[PBE] In₃PSb₂ (P3m1), same cell size and shape as In₃AsSb₂: density of states within about 0.2 eV of the Fermi level = 0.065 states/eV per atom
[PBEsol] Cu₃Ni (Cmmm), ε_biax = -2.4% in the (100) plane: density of states within about 0.2 eV of the Fermi level = 0.496 states/eV per atom, mean Fermi velocity = 5.033 10⁵ m/s, energy relative to the unstrained cell = 12.46 meV/atom, mean in-plane stress, positive in tension = -7.484 GPa